{"compound": "amorphous indium gallium zinc oxide with an atomic ratio of In:Ga:Zn = 3:2:1", "system": "O atom (bonded to 1 In and 3 Ga; to 1 In and 2 Ga without the defect; 3.87 Å from the defect) at interstitial H (charge -1; as H on metal; nearest metals In at 1.8 Å, Ga at 2.0 Å, Zn at 2.0 Å, Ga at 2.8 Å and Ga at 3.1 Å)", "method": "r2SCAN", "remark": "such values missed their lab check; a learned potential made the glass; usually not the lowest form at this charge", "C_Q(¹⁷O) [MHz]": -3.52, "asymmetry η_Q of the quadrupole coupling tensor": 0.85}
{"compound": "amorphous indium gallium zinc oxide with an atomic ratio of In:Ga:Zn = 2:3:1", "system": "O atom (bonded to 3 In; 2.73 Å from the defect) at interstitial H (charge -1; as H on metal; nearest metals Ga at 1.5 Å, Ga at 2.5 Å, Ga at 2.7 Å, In at 2.9 Å and In at 3.2 Å)", "method": "LAK on r2SCAN geometries", "remark": "such values missed their lab check; a learned potential made the glass; usually not the lowest form at this charge", "C_Q(¹⁷O) [MHz]": 5.62}
{"compound": "amorphous InGaZnO4 (cooled at 3 K/ps)", "system": "O atom (bonded to 1 In and 2 Ga; 3.45 Å from the defect) at interstitial H (charge -1; as a hydroxyl; nearest metals Zn at 2.5 Å, In at 2.5 Å, Zn at 2.5 Å, In at 2.6 Å and Zn at 2.6 Å)", "method": "HSE06 on r2SCAN geometries", "remark": "such values missed their lab check; a learned potential made the glass; it may ionize in a larger cell; metals trap two of the electrons, and in HSE06 such forms are almost never as stable as charge +1; includes a lasting rearrangement of the glass", "C_Q(¹⁷O) [MHz]": 5.19}
{"compound": "amorphous indium-gallium oxide (1:1 In:Ga)", "system": "O atom (bonded to 3 In; 2.76 Å from the defect) at interstitial H (charge -1; as a hydroxyl; nearest metals Ga at 2.3 Å, In at 2.6 Å, In at 2.7 Å, Ga at 2.7 Å and Ga at 2.7 Å)", "method": "HSE06 on r2SCAN geometries", "remark": "such values missed their lab check; a learned potential made the glass; metals trap two of the electrons, and in HSE06 such forms are almost never as stable as charge +1; includes a lasting rearrangement of the glass", "C_Q(¹⁷O) [MHz]": 5.98}
{"compound": "amorphous indium-zinc oxide (5:1 In:Zn)", "system": "O atom (bonded to 3 In at 2.12 to 2.22 Å), defect-free, quenched sample 6", "method": "r2SCAN", "remark": "such values missed their lab check; a learned potential made the glass", "C_Q(¹⁷O) [MHz]": -1.92, "asymmetry η_Q of the quadrupole coupling tensor": 0.88}
{"compound": "amorphous indium gallium zinc oxide with an atomic ratio of In:Ga:Zn = 1:4:1", "system": "O atom (bonded to 2 Ga and 1 Zn; 3.00 Å from the defect) at an O vacancy holding one H (charge +1; as H on metal; the missing O was bonded to 1 In, 2 Ga and 1 Zn; nearest metals Ga at 1.8 Å, Zn at 2.1 Å, Ga at 2.3 Å, In at 2.4 Å and Ga at 3.5 Å)", "method": "r2SCAN", "remark": "such values missed their lab check; a learned potential made the glass", "C_Q(¹⁷O) [MHz]": 3.51, "asymmetry η_Q of the quadrupole coupling tensor": 0.82}
{"compound": "amorphous form of Ga2O3", "system": "O atom (bonded to 3 Ga; 2.61 Å from the defect) at an O vacancy with one H 2.5 Å away (charge -1; as H on metal; the missing O was bonded to 3 Ga; the metals nearest to the vacant site are Ga at 1.1 Å, Ga at 1.6 Å, Ga at 2.5 Å, Ga at 3.1 Å and Ga at 3.4 Å)", "method": "LAK on r2SCAN geometries", "remark": "such values missed their lab check; a learned potential made the glass; metals trap two of the electrons", "C_Q(¹⁷O) [MHz]": 5.24}
{"compound": "amorphous indium-gallium oxide (2:1 In:Ga)", "system": "O atom (bonded to 2 In and 1 Ga at 1.85 to 2.23 Å), defect-free, quenched sample 5", "method": "HSE06 on r2SCAN geometries", "remark": "such values missed their lab check; a learned potential made the glass", "C_Q(¹⁷O) [MHz]": 3.42}
{"compound": "amorphous gallium-zinc oxide (2:1 Ga:Zn)", "system": "O atom (bonded to 3 Ga; 3.29 Å from the defect) at an O vacancy holding two H (charge +2; as one H on metal and a hydroxyl; the missing O was bonded to 2 Ga and 2 Zn; nearest metals Ga at 1.9 Å, Zn at 1.9 Å, Ga at 2.4 Å, Zn at 2.5 Å and Zn at 3.3 Å)", "method": "LAK on r2SCAN geometries", "remark": "such values missed their lab check; a learned potential made the glass", "C_Q(¹⁷O) [MHz]": 6.97}
{"compound": "amorphous indium-gallium oxide (1:2 In:Ga)", "system": "O atom (bonded to 3 Ga; 2.91 Å from the defect) at an O vacancy with two H 3.5 and 4.1 Å away (charge 0; as two H on metals; the missing O was bonded to 1 In and 2 Ga; the metals nearest to the vacant site are Ga at 2.0 Å, In at 2.0 Å, Ga at 2.3 Å, In at 3.0 Å and In at 3.5 Å)", "method": "r2SCAN", "remark": "such values missed their lab check; a learned potential made the glass", "C_Q(¹⁷O) [MHz]": 6.00, "asymmetry η_Q of the quadrupole coupling tensor": 0.89}
{"compound": "amorphous Ga-Zn oxide (Ga:Zn = 1:1)", "system": "O atom (bonded to 2 Ga and 2 Zn; 2.77 Å from the defect) at an O vacancy holding one H (charge +1; as H on metal; the missing O was bonded to 1 Ga and 3 Zn; nearest metals Zn at 2.0 Å, Zn at 2.0 Å, Ga at 2.1 Å, Zn at 2.1 Å and Ga at 3.2 Å)", "method": "LAK on r2SCAN geometries", "remark": "such values missed their lab check; a learned potential made the glass", "C_Q(¹⁷O) [MHz]": 1.96}
{"compound": "amorphous indium-zinc oxide (1:2 In:Zn)", "system": "O atom (bonded to 4 In; 2.74 Å from the defect) at interstitial H (charge +1; as a hydroxyl; nearest metals In at 2.5 Å, In at 2.5 Å, In at 2.6 Å, In at 2.7 Å and In at 3.5 Å)", "method": "r2SCAN", "remark": "such values missed their lab check; a learned potential made the glass; includes a lasting rearrangement of the glass", "C_Q(¹⁷O) [MHz]": -1.83, "asymmetry η_Q of the quadrupole coupling tensor": 0.73}
{"compound": "amorphous indium gallium zinc oxide with an atomic ratio of In:Ga:Zn = 4:1:1", "system": "O atom (bonded to 3 In; 3.38 Å from the defect) at interstitial H (charge -1; as H on metal; nearest metals In at 1.8 Å, In at 2.1 Å, Zn at 3.0 Å, In at 3.1 Å and In at 3.4 Å)", "method": "HSE06 on r2SCAN geometries", "remark": "such values missed their lab check; a learned potential made the glass; usually not the lowest form at this charge", "C_Q(¹⁷O) [MHz]": 4.66}
{"compound": "amorphous gallium-zinc oxide (5:1 Ga:Zn)", "system": "O atom (bonded to 2 Ga and 1 Zn; 2.49 Å from the defect) at interstitial H (charge -1; as a hydroxyl; nearest metals Ga at 2.4 Å, Ga at 2.5 Å, Ga at 2.9 Å, Ga at 3.0 Å and Ga at 3.2 Å)", "method": "HSE06 on r2SCAN geometries", "remark": "such values missed their lab check; a learned potential made the glass; metals trap two of the electrons; includes a lasting rearrangement of the glass", "C_Q(¹⁷O) [MHz]": 4.75}
{"compound": "amorphous In-Zn oxide (In:Zn = 1:5)", "system": "O atom (bonded to 4 Zn at 1.93 to 2.10 Å), defect-free, quenched sample 6", "method": "HSE06 on r2SCAN geometries", "remark": "such values missed their lab check; a learned potential made the glass", "C_Q(¹⁷O) [MHz]": -2.62}
{"compound": "amorphous In2O3", "system": "O atom (bonded to 4 In; 3.86 Å from the defect) at interstitial H (charge +1; as a hydroxyl; nearest metals In at 2.4 Å, In at 2.4 Å, In at 2.5 Å, In at 2.7 Å and In at 3.5 Å)", "method": "r2SCAN", "remark": "such values missed their lab check; a learned potential made the glass; the structure isn't a minimum in HSE06", "C_Q(¹⁷O) [MHz]": 3.55, "asymmetry η_Q of the quadrupole coupling tensor": 0.20}
{"compound": "amorphous indium-zinc oxide (2:1 In:Zn)", "system": "O atom (bonded to 3 In; to 3 In and 1 Zn without the defect; 3.33 Å from the defect) at interstitial H (charge -1; as H on metal; nearest metals Zn at 1.6 Å, Zn at 2.4 Å, In at 2.7 Å, In at 3.3 Å and In at 3.4 Å)", "method": "r2SCAN", "remark": "such values missed their lab check; a learned potential made the glass; usually not the lowest form at this charge; the sign means little, as η is near 1", "C_Q(¹⁷O) [MHz]": -3.62, "asymmetry η_Q of the quadrupole coupling tensor": 0.94}
{"compound": "amorphous indium gallium zinc oxide with an atomic ratio of In:Ga:Zn = 2:1:3", "system": "O atom (bonded to 2 In, 1 Ga and 1 Zn; to 1 In, 1 Ga and 1 Zn without the defect; 3.43 Å from the defect) at an O vacancy (charge +2; the missing O was bonded to 2 Ga and 2 Zn; nearest metals Ga at 2.1 Å, Zn at 2.2 Å, Zn at 2.4 Å, Ga at 2.4 Å and Zn at 3.2 Å)", "method": "HSE06 on r2SCAN geometries", "remark": "such values missed their lab check; a learned potential made the glass", "C_Q(¹⁷O) [MHz]": 3.48}